Computed values

crystal & system & method & remark & result \\
\hline
α-cristobalite SiO2(101) with 4.9 single silanols per nm² & reaction O-SiH2(NHtBu)* + O → O-SiH(NHtBu)* + OH (hydrogen abstraction by a radical; following O-H* + SiH2(NHtBu)2 → O-SiH2(NHtBu)* + tBuNH2; the grafted Si is bonded to one O of the surface), 1.63 nm² cell & r2SCAN+rVV10 & - & change in outward dipole moment per cell from the pre-reaction to the post-reaction surface (any gaseous product removed) -0.04 e Å \\
NH$_2$/H-terminated Si(100)-(2×1) (one of each per dimer, all NH$_2$ on the same side of the dimer row) & reaction N-H* + Sn(NMe2)4 → N-Sn(NMe2)3* + HNMe2 (first ligand exchange), 1.18 nm² cell & r2SCAN+rVV10 & - & change in outward dipole moment per cell from the initial surface to the transition state 0.19 e Å; transition-state Hirshfeld charge of the reacting hydrogen atom 0.07 e; transition-state Hirshfeld charge of the reacting tin atom 0.66 e; change in outward dipole moment per cell from the pre-reaction to the post-reaction surface (any gaseous product removed) 0.35 e Å \\
H-covered Ge(111) with one adatom bound to each topmost Ge & etch step (*Ge)2GeH2 + H(g) → (*Ge)GeH3 + *Ge• (H• breaking the Ge-Ge back bond; once the site has reacted with 1 H2), 1.25 nm² cell & r2SCAN+rVV10 & includes the relief of any strain from the step before & μ$_⊥$(products adsorbed) − μ$_⊥$(initial surface) per cell, positive toward the vacuum -0.01 e Å \\
fluorine-passivated Si$_{0.5}$Ge$_{0.5}$(100)-2×1 surface with a single F bonded to every dimer atom & etch step (*Si)SiF3 + *Ge-F → *Si-*Ge + SiF4(g), where the two that stay were already bonded before the step (SiF4 leaving, with a neighbour's F; once the site has reacted with 2 F2), at the Si that starts bonded to F at 1.56, F at 1.58, F at 1.60 and Si at 2.33 Å, whose 2.33 Å bond breaks, 1.22 nm² cell & r2SCAN+rVV10 & may include the relief of strain in an etched pit; one random arrangement of the alloy & change in outward dipole moment per cell after the reaction step and removal of any gaseous product, relative to the surface before the step 0.21 e Å \\